SrPtSb [P-6m2]; r2SCAN; enthalpy of formation: -1.09 eV atom⁻¹
Ti2TaW2Mo4 [C2/m]; MACE-MPA-0 (machine-learned potential); enthalpy of formation: -0.13 eV atom⁻¹
Sc2FeSi2 [C2/m]; HSE06 (remark: doubtful: it includes the strain energy of another functional's geometry); enthalpy of formation: -0.58 eV atom⁻¹
RhBiS2 [R-3m]; optB86b-vdW (remark: doubtful: it includes the strain energy of another functional's geometry); enthalpy of formation: -0.49 eV atom⁻¹